First-principles data

cyclo[C(C(C)(CH2))CHCC(C)CHCH]/Ru(10-11) adsorption system by rev-vdW-DF2 -> nearest surface Ru distance from adsorbate C 1.94 Å, longest carbon-carbon bond length in the adsorbate 1.50 Å